Calculated properties

r2SCAN+rVV10 run on amorphous Hf2Si2O5N2, reaction Hf-O + NH3 → Hf-NH2 + H-O of one molecule with one Hf-O bond, at one 1.89 Å bond picked as typical, with the attacked Hf bonded to 3 O and 2 N, and the leaving O to 1 Si and 1 Hf at an angle of 157° to the bond, in the product (remark: a learned potential made the glass; the attacked bond doesn't fully break) finished: Bader charge of the attacked Hf = 2.53 e, Bader charge of the leaving O = -1.48 e, Bader charge of the molecule's N = -1.38 e, Bader charge of the transferred H = 0.69 e
LAK on r2SCAN geometries run on low-density amorphous structure of InGaZnO4 at 5.53 grams per cubic centimetre, O atom (bonded to 1 In and 3 Zn; 3.91 Å from the defect) at an O vacancy holding one H (charge -1; as H on metal; the missing O was bonded to 1 Ga and 2 Zn; nearest metals Zn at 1.2 Å, Zn at 1.8 Å, Ga at 1.9 Å, Zn at 3.3 Å and Ga at 3.8 Å) (remark: such values missed their lab check; a learned potential made the glass; it may ionize in a larger cell; metals trap two of the electrons, and in HSE06 such forms are almost never as stable as charge +1) finished: quadrupole coupling C_Q of ¹⁷O = 1.72 MHz
DFT (r2SCAN) run on Si vacancy near the SiO2/Si0.75Ge0.25(110) interface (Si0.75Ge0.25 strained to Si), 2.9 Å into the Si0.75Ge0.25 from interface 1, at a site bonded to 2 Ge + 2 Si (remark: one site in one model; a metastable level in HSE06; the carrier is trapped on other atoms nearby; the same calculation in HSE06 missed its lab check) finished: transition level above valence band of Si0.75Ge0.25 (-1/-2) = 0.45 eV
hybrid DFT (HSE06) run on Hf1 O2 in Pca21, complex formed by a C atom occupying an O lattice site and a Ta atom occupying a Hf lattice site, charge 0, spin 1/2, on the O site with 3 Hf at a mean 2.10 Å, about C1 symmetry, nucleus: O with 3 Hf at 2.03 to 2.13 Å, 2.91 Å from the atom with the most spin (remark: this charge is never the stable one; the electron may be partly the host's own) finished: isotropic ¹⁷O hyperfine coupling a = -8.78 MHz, axial ¹⁷O hyperfine coupling b (A∥ = a + 2b) = -2.74 MHz, quadrupole coupling eQVzz/h of ¹⁷O = 1.80 MHz, field-gradient asymmetry η = 0.75, net spin on the atom (in its Voronoi cell) = 0.017 electrons, net s spin on the atom (in its PAW sphere) = 0.001 electrons
LAK on r2SCAN geometries run on a-In-Zn-O (cation ratio In:Zn = 1:1), O atom (bonded to 3 In and 1 Zn; 2.93 Å from the defect) at an O vacancy holding one H (charge +1; as H on metal; the missing O was bonded to 2 In and 2 Zn; nearest metals Zn at 1.9 Å, In at 2.1 Å, Zn at 2.6 Å, In at 3.0 Å and In at 3.6 Å) (remark: such values missed their lab check; a learned potential made the glass; the sign means little, as η is near 1) finished: quadrupole coupling C_Q of ¹⁷O = -2.09 MHz
HSE06 ΔSCF run on HfO2/SiO2 on Si(001), Si atom (bonded to 3 Si at 2.34 to 2.40 Å and 1 Al at 2.38 Å; bonded to the added Al; 1.7 Å into the Si from the Si/SiO2 interface at the channel's upper face) at a Si dangling bond (backed by two Si and one O) with Al in place of the Si (charge 0; 0.7 Å into the Si from the Si/SiO2 interface at the channel's upper face) in a stack (remark: atoms' shifts narrowly missed their lab check; one small model of the interface; the frozen core made Si's shifts 12% too large in test molecules) finished: core-level Si 2p binding-energy shift (relative to the mean line inside the Si without the defect) = -0.39 eV
RPBE//r2SCAN+rVV10 run on Ta(110) with a terrace F coverage of 7.3 nm⁻², etch step *TaOF + *F → TaOF2(g) (the Ta is an adatom, and takes F from the terrace), 1.23 nm² cell (remark: not checked against measurements; the open-shell product is less sure) finished: reaction energy (to the separated products) = 3.15 eV, desorption energy of the gaseous product = 2.97 eV
RPBE run on Co1 Ge2 Y1 in Cmcm finished: lattice constant a = 4.1822 Å, lattice constant b = 16.7023 Å, lattice constant c = 4.2017 Å
r2SCAN molecular dynamics run on α-cristobalite SiO2(101) with 4.9 single silanols per nm², then modified (OH replaced by Cl: 1.2 per nm²), recoil ejection of Si from the surface, kick along the outward normal to the Si atom, which has 4 Si-O bonds to the surface and lies 2.77 Å below the highest atom, 1.63 nm² cell at 0 K, one trajectory after a recoil of 30.48 eV finished: kinetic energy of the Si along the normal (at 3.81 fs) = 26.45 eV, kinetic energy of the Si along the normal (at 7.98 fs) = 21.85 eV, kinetic energy of the Si along the normal (at 11.64 fs) = 19.76 eV, kinetic energy of the Si along the normal (at 16.37 fs) = 15.46 eV, kinetic energy of the Si along the normal (at 21.75 fs) = 11.96 eV, kinetic energy of the Si along the normal (at 27.96 fs) = 8.51 eV
RPBE//rev-vdW-DF2 run on the reaction SiH2Cl2* → SiHCl2* + H* on Si-terminated NiSi2(111) precovered with 8.7 Cl per nm², 1.15 nm² cell (remark: the surface itself rearranges; it binds differently on the clean surface) finished: energy of the transition state less that on the clean surface, both relative to the gas = 2.23 eV
B3LYP-D4/C-PCM run on the fourth intermediate in the aqueous cleavage of the Si-N bond of Si(NH2)3-NH2 (a cluster model of silicon nitride) by water (helped by H3PO4), 3 further explicit waters, etchant at 1 mol/L, associative path; at this point: adduct finished: Si-N distance (bond to the leaving group) = 1.979 Å, Si-O distance (new bond) = 1.642 Å, angle between the new bond and the bond to the leaving group = 87 degrees
rev-vdW-DF2 run on dissociation of adsorbed HCOOH into adsorbed COOH and H on Ir(111) with 1.9 preadsorbed Cp ligands per nm², 1.61 nm² cell (remark: this method missed its lab check on clean surfaces' barriers; the layer has a lower arrangement that the search missed; any barrier to entering the layer is left out) finished: energy of the transition state relative to the gas-phase reactant = -0.12 eV
ωB97X-D3(BJ) run on the product complex of the gas-phase ligand exchange HfH2Cl2 + SiH4 → HfH3Cl + SiH3Cl, singlet finished: entropy at 298 K and 1 bar relative to the separated reactants = -142.4 J/(mol K), Hf-Si distance (additional bond between the two reactants) = 2.82 Å, Hf-Si Mayer bond order (additional bond between the two reactants) = 0.32, Hf-H distance (additional bond between the two reactants) = 2.18 Å, Hf-H Mayer bond order (additional bond between the two reactants) = 0.20, total Hirshfeld charge on the first reactant's atoms = -0.03 e
hybrid DFT (HSE06) run on HfZrO4 in Pc, N on O's site next to Ti on Hf's site, polar orthorhombic phase, Hf and Zr in alternate (001) planes, charge 0, spin 1/2, on the O site with 2 Hf and 1 Zr at a mean 2.11 Å, about C1 symmetry, nucleus: Zr with 6 O at 2.02 to 2.27 Å and 1 N at 2.29 Å, 2.29 Å from the atom with the most spin (remark: this charge is never the stable one) finished: net spin on the atom (in its Voronoi cell) = -0.006 electrons, net s spin on the atom (in its PAW sphere) = -0.002 electrons, net d spin on the atom (in its PAW sphere) = -0.006 electrons
PBE0-D3(BJ) on r2SCAN+rVV10 geometries run on amorphous H12Si108 (a-Si:H, 10 at.% H), reaction Si-H + NH3 → Si-NH2 + H2 of one molecule with one Si-H bond, at one 1.5 Å bond picked as typical, with the attacked Si bonded to H at 1.50, Si at 2.35, Si at 2.36 and Si at 2.36 Å, and the leaving H to 1 Si (remark: the same calculation in r2SCAN+rVV10 missed its lab check on reaction energies; a learned potential made the glass; some cells of the glass have a lower form) finished: reaction energy (from the free gas and the empty glass, with the by-product removed to the gas, negative if favourable) = 0.00 eV
DFT (r2SCAN) run on 2H-AlN, N-on-Al antisite, charge +1, Cs symmetry finished: mean distance from N to 3 N neighbours (for the defect's N) = 1.509 Å, net spin moment = 1 μB
RPBE run on bulk diffusion of Ga in fcc Cu (remark: the same calculation in r2SCAN missed its lab check) finished: migration barrier of the pair of substitutional Ga and a vacancy on Cu sites = 0.71 eV
rev-vdW-DF2 run on the reaction Rh(acac)(CO)2* → Rh(CH3C(O)CHC(CH2)O)(CO)2* + H* on Rh(211) precovered with 7.9 O per nm², 1.78 nm² cell, acac: acetylacetonate (remark: this method missed its lab check on clean surfaces' barriers; the layer rearranges into a higher form than its reference, and a lower one may exist; it binds differently on the clean surface) finished: energy of the transition state less that on the clean surface, both relative to the gas = 3.01 eV
BEEF-vdW on rev-vdW-DF2 geometries run on Si(111), with one OH on each top Si atom, ordered monolayer of the aminosilane C14H16F17NSi (O-H* + R-SiMe2(NMe2) → O-SiMe2R* + HNMe2, R = 1H,1H,2H,2H-perfluorodecyl) (remark: this kind of calculation missed its lab check) finished: packing density with the lowest energy per molecule (out of 2.23, 2.61 and 3.13) = 2.23 molecules/nm²
RPBE-D3//r2SCAN+rVV10 run on ZnEt2 adsorbed on bare tetragonal SrTiO3(001), SrO-ended, coverage 0.83 per nm², intact (remark: not checked against measurements; the real surface's reconstruction is left out) finished: adsorption energy (negative if bound) = -1.24 eV
r2SCAN+rVV10 run on hydroxylated MgO(111), with 13.1 bridging OH per nm², after replacing 3.3 OH per nm² by F, reaction OH(surface) + HF(g) → F(surface) + H2O(g), 0.92 nm² cell (remark: not checked against measurements) finished: mean reaction energy (from zero up to this coverage) = -0.90 eV, mean reaction energy (from 1.1 per nm² up to this coverage) = -0.89 eV
ωB97M-V/SMD//B3LYP-D4 with 12 explicit outer waters and a learned potential's vibrations run on aqueous conversion of [Mg(C4H3O6)(H2O)4]⁻ (octahedral, singlet, ligand bound by 1 alcohol O and 1 alcohol OH, protonated at coordinated alcohol O) to [Mg(C4H3O6)(H2O)3]⁻ (octahedral, singlet, ligand bound by 1 alcohol O, 1 alcohol OH and 1 carboxyl O, protonated at coordinated alcohol O), balanced by liquid water; ligand, in any protonation state: L-tartrate (remark: not checked against measurements; unsure by about 10 kJ/mol) finished: standard Gibbs energy change at 25 °C = 7.0 kJ/mol
B2GP-PLYP-D3(BJ)//ωB97X-D3(BJ) run on gas-phase dissociation GaMe3(py) → GaMe3 + pyridine, py: pyridine (remark: not checked against measurements) finished: bond dissociation energy at 0 K = 0.85 eV
r2SCAN+rVV10 run on β-Si3N4(0001) with 6.0 NH2 and 6.0 NH per nm², loss peak (mostly the scissor of NH2 bonded to Si) in the infrared difference spectrum (after less before, reacting groups only, field normal to the surface, 20 cm-1 line width) of the step N-H* + HfI4 → N-HfI3* + HI, 1.5 nm² cell (remark: such values missed their lab check in r2SCAN+rVV10; the product may have lower forms) finished: harmonic wavenumber = 1540 cm-1
r2SCAN+rVV10//rev-vdW-DF2 run on CH2CH2OH adsorbed on the (110) face of molybdenum with an existing adlayer of 2.3 acac/nm², 1.75 nm² cell, acac: acetylacetonate (remark: the same calculation in rev-vdW-DF2 missed its lab check on clean surfaces; the layer has a lower arrangement that the search missed; the clean surface was searched harder than the layer; the clean surface's cell may differ in width) finished: change in adsorption energy from the clean surface (positive if weaker) = 0.35 eV
RPBE//rev-vdW-DF2 run on reaction Rh(Cp)* → Rh(cyclo[CCHCHCHCH])* + H* on Al/Rh-terminated RhAl(110) precovered with 4.9 AlCl per nm², 1.01 nm² cell finished: energy of the transition state less that on the clean surface, both relative to the gas = -0.54 eV
r2SCAN+rVV10 on rev-vdW-DF2 geometries run on adsorbate-free anatase TiO2(101), ordered monolayer of the thiol C7H8S (R-SH → RS* + H*, R = benzyl, H* on a surface anion), 2.58 molecules per nm², 1 per cell (remark: not checked against measurements; protons moved, so the layer isn't quite the equation's product) finished: reaction energy per molecule (from the uncoated surface and the gas, negative if favourable) = -1.30 eV
HSE06 on r2SCAN geometries run on a-InGaZnO (In:Ga:Zn = 2:1:2), O atom (bonded to 1 In and 2 Ga; 3.32 Å from the defect) at an O vacancy (charge +2; the missing O was bonded to 2 In, 1 Ga and 1 Zn; nearest metals Ga at 1.6 Å, Zn at 1.9 Å, In at 2.5 Å, In at 2.7 Å and In at 3.3 Å) (remark: such values missed their lab check; a learned potential made the glass; includes a lasting rearrangement of the glass) finished: quadrupole coupling C_Q of ¹⁷O = 5.76 MHz
RPBE at r2SCAN's lattice run on theta-Al2O3, N atom occupying an O lattice site, charge +2, at a 3-fold site of O, C1 symmetry finished: bond length N-O (at the defect) = 1.404 Å
ωB97M-V//ωB97X-D3(BJ) run on gas-phase dissociation NbF5(NHMe2) → NbF4(NHMe2) + F (remark: not checked against measurements) finished: bond dissociation energy at 0 K = 5.37 eV
B2GP-PLYP-D3(BJ)//ωB97X-D3(BJ) run on gaseous Y(iPr)Cl2, name: dichloro(isopropyl)yttrium (remark: not checked against measurements) finished: vertical ionization energy = 8.42 eV, adiabatic ionization energy = 7.58 eV, vertical electron affinity = 0.84 eV, adiabatic electron affinity = 1.05 eV, anion vertical detachment energy = 1.18 eV
transition-state theory with Eckart tunneling on r2SCAN-D4//ωB97X-D3(BJ) run on gas-phase abstraction reaction of Al(C2H5)3 with NH2 to give Al(C2H4)(C2H5)2 and NH3 (remark: in ωB97M-V at 300 °C it's limited by collisions, so only an upper bound; overstated, as the saddle lies below the reactants) finished: log10 of the rate constant in cm³ molecule⁻¹ s⁻¹ (100 °C, high-pressure limit) = -9.2, log10 of the rate constant in cm³ molecule⁻¹ s⁻¹ (200 °C, high-pressure limit) = -9.2, log10 of the rate constant in cm³ molecule⁻¹ s⁻¹ (300 °C, high-pressure limit) = -9.1, log10 of the rate constant in cm³ molecule⁻¹ s⁻¹ (400 °C, high-pressure limit) = -9.1